Compound  Case  Theory  Remark  Schottky barrier for electrons Φ<sub>Bn</sub> (P away from the contact) [eV]  n-type Schottky barrier with polarisation pointing towards the interface [eV]  Schottky barrier for holes Φ<sub>Bp</sub> (P away from the contact) [eV]  Hole barrier height for polarization directed toward the interface [eV]
(0001)-oriented wurtzite-type AlN between Ti(0001) electrodes at zero bias  8 cation planes thick, hcp Ti strained to fit the film, single domain  PBEsol in Quantum ESPRESSO on r²SCAN+rVV10 geometries  the same calculation in HSE06 missed its lab check; the electrode is strained by up to 5.9%; an interface reacted  1.69  2.67  2.55  1.56
tetragonal (P4mm) PbTiO<sub>3</sub>(001) sandwiched between RuO<sub>2</sub>-terminated SrRuO<sub>3</sub>(001) electrodes under short-circuit conditions  17 cation planes thick, ending in PbO, at -3% biaxial strain, cubic perovskite SrRuO3 strained to fit the film, abrupt single-domain model  RPBE on r²SCAN+rVV10 geometries  the same calculation in HSE06 missed its lab check; sensitive to spin; carriers spilled into the film in r2SCAN+rVV10, so barriers and fields reflect a pinned band edge, not the interface  1.49  -0.29  0.30  2.09
MFM capacitor at V = 0 (film: Pca21 ZrO<sub>2</sub> (001), both electrodes: Mo (110))  8 cation planes thick, bcc Mo strained to fit the film, abrupt single-domain model, polarization counted from cubic fluorite  LDA on r²SCAN+rVV10 geometries  the same calculation in HSE06 missed its lab check  1.20  1.01  2.60  2.80
wurtzite Al<sub>0.67</sub>Sc<sub>0.33</sub>N(0001) film sandwiched between two Pt(111) electrodes under short-circuit boundary conditions  8 cation planes thick, ordered alloy with zigzag chains of the rarer cation, fcc Pt strained to fit the film, abrupt single-domain model, with 1/3 H added for each outermost cation at its top interface, polarized away from the top interface  spin-polarized r²SCAN+rVV10 on geometries relaxed without spin  the same calculation in HSE06 missed its lab check  2.00  2.17  1.35  1.18
a shorted capacitor of polar (Pca21) Hf0.5Zr0.5O2 (001) between W(110) electrodes  8 cation planes thick, ordered alloy, bcc W strained to fit the film, abrupt single-domain model, polarization counted from cubic fluorite, with 1/2 O added for each outermost cation at its top interface, polarized toward the top interface  RPBE on r²SCAN+rVV10 geometries  the same calculation in HSE06 missed its lab check  1.35  1.24  2.81  2.92
shorted thin-film capacitor of wurtzite-structured Al<sub>0.67</sub>Sc<sub>0.33</sub>N(0001) with Ti-terminated TiN(111) as top and bottom electrodes  12 cation planes thick, ordered alloy with zigzag chains of the rarer cation, rock-salt TiN strained to fit the film, abrupt single-domain model  TASK on r²SCAN+rVV10 geometries  the same calculation in HSE06 missed its lab check; the electrode is strained by up to 5.6%  0.93  2.10  3.08  1.91
short-circuited IrAl(110)/HfO<sub>2</sub>(001)/IrAl(110) capacitor with a ferroelectric Pca2_1 film  8 cation planes thick, CsCl-type IrAl strained to fit the film, abrupt single-domain model, polarization counted from cubic fluorite  RPBE on r²SCAN+rVV10 geometries  the same calculation in HSE06 missed its lab check; sensitive to the k-mesh  2.35  2.36  2.23  2.22
MFM capacitor at V = 0 (film: Pca21 Hf<sub>0.5</sub>Zr<sub>0.5</sub>O<sub>2</sub> (111), both electrodes: Ru (0001))  6 cation planes thick, ordered alloy, hcp Ru strained to fit the film, abrupt single-domain model, polarization counted from cubic fluorite, with Nb in place of all the outermost cations and 1/2 O added for each outermost cation at its top interface, polarized away from the top interface  RPBE on r²SCAN+rVV10 geometries  the same calculation in HSE06 missed its lab check  1.28  1.83  2.83  2.29
a shorted capacitor of wurtzite Al0.67Sc0.33N (0001) between Ta(110) electrodes  8 cation planes thick, ordered alloy with zigzag chains of the rarer cation, bcc Ta strained to fit the film, single domain  RPBE on r²SCAN+rVV10 geometries  the same calculation in HSE06 missed its lab check; the electrode is strained by up to 5.2%; an interface reacted  0.76  0.84  2.21  2.13
MFM capacitor at V = 0 (film: Pca21 Hf<sub>0.5</sub>Zr<sub>0.5</sub>O<sub>2</sub> (001), both electrodes: Mo (110))  8 cation planes thick, ordered alloy, bcc Mo strained to fit the film, abrupt single-domain model, polarization counted from cubic fluorite, with 1 O removed for each outermost cation at its top interface, polarized toward the top interface  LDA on r²SCAN+rVV10 geometries  the same calculation in HSE06 missed its lab check  1.16  0.33  2.79  3.63
ferroelectric t-KNbO<sub>3</sub>(001) (P4mm) between (001)-oriented silver plates with no voltage across them  16 cation planes thick, ending in NbO2 below and KO above, fcc Ag strained to fit the film, abrupt single-domain model, polarized toward the top interface, reached by spontaneous reversal from the opposite polarity  PBEsol with a finer k-mesh on r²SCAN+rVV10 geometries  the same calculation in HSE06 missed its lab check; sensitive to the k-mesh; carriers spilled into the film in r2SCAN+rVV10, so barriers and fields reflect a pinned band edge, not the interface  -0.48  0.62  2.04  0.94
slab of hexagonal wurtzite AlN(0001) in contact on both sides with the Ti-terminated surface of short-circuited TiB<sub>2</sub>(0001) electrodes  8 cation planes thick, AlB2-type TiB2 strained to fit the film, abrupt single-domain model  self-consistent HSE06 on r²SCAN+rVV10 geometries  the same calculation in HSE06 missed its lab check; a hybrid is unreliable in the metal  0.88  2.86  4.84  2.86